At the r²SCAN+D3(BJ) level, Al incorporated on the Mo sublattice (Al_Mo) (next to 5 Se and 1 Te) in triclinic NbMo3Se7Te in P1, #1 (sublattice concentration 1/6) shows a lattice constant a of 3.413 angstrom, a lattice constant b of 5.900 angstrom, a c-axis lattice parameter of 13.45 angstrom, an average distance from the impurity site to the 6 nearest atoms of 2.555 angstrom and a per-atom volume change ΔV/V0 of 2.281 %.

According to PET-OMAD-S+D3(BJ) (machine-learned potential), a neutral vacancy on the Te sublattice (V_Te) in trigonal Hf3S2SeTe3 in P31m, #157 (27-atom host supercell, chemical potentials taken from the elemental phases) has an E_form of 2.64 eV.

At the GGA-PBEsol level, a tetragonal LaPb(001) slab in I4_1/amd, #141 (11.0 Å thick) shows a mean density of states in a window of roughly ±0.2 eV centred on EF of 0.837 states/eV per atom.

According to HSE06 hybrid DFT, a neutral vacancy on the Cs sublattice (V_Cs) in monoclinic CsHF in C2/m, #12 (periodic cell with 24 atoms) has a computed largest eigenvalue gap in the neighborhood of the Fermi level of 3.373 eV, a computed electronic gap between occupied and empty levels of 2.333 eV, a M_tot per cell of 1 μ_B and a largest atomic spin magnetic moment of 0.105 μ_B.

In experiments on bulk Co3Si (phase not stated), the band gap is 0 eV (metallic, no gap). At the r2SCAN meta-GGA level, an orthorhombic Co3Si(010) slab in Cmcm, #63 (7.3 Å thick) shows a computed energy band gap of 0.00 eV.

Experiment gives Ir2S3 (Pbcn) a formation enthalpy of -234 kJ/mol. At the vdW-DF2 level, Ir2S3 in Pbcn (remark: doubtful: it includes the strain energy of another functional's geometry) shows a formation enthalpy of -0.36 eV atom⁻¹.

At the r²SCAN+SOC level, monoclinic Sn5Ge5Si2 in Cm, #8 shows a mean density of states in a window of roughly ±0.4 eV centred on EF of 0.066 states/eV per atom.

According to rVV10, the (001) surface of Pd4Te in P-421c (11.5 Å film) (remark: doubtful: it includes the strain energy of another functional's geometry) has a surface energy γ of 1.15 J m⁻².

According to LDA+U, a cubic YFeF6(001) slab in Fm-3m, #225 (8.2 Å thick) has an electron affinity χ of 5.89 eV.

At the r2SCAN meta-GGA level, AcZn2PN4 in I-42m shows a lattice constant a of 5.306 angstrom and a c-axis lattice parameter of 7.093 angstrom.

At the r²SCAN+D3(BJ) level, Te incorporated on the Sb sublattice (Te_Sb) (site 2 of 3) in trigonal SbS in P-3m1, #164 (sublattice concentration 1/18) shows an average distance from the impurity site to the 6 nearest atoms of 2.992 angstrom.

According to GGA-PBEsol, orthorhombic TiCoAl in Cmcm, #63 has a lowest optical phonon frequency at Γ (imaginary shown as negative) of 180.4 cm⁻¹.